Calculated properties

BaAl2S4 (barium aluminum sulfide) (space group Cccm) by r2SCAN, from the elastic constants -> longitudinal sound speed of a polycrystal 4.66 km/s, shear sound speed of a polycrystal 2.66 km/s, Debye temperature from the elastic constants 293 K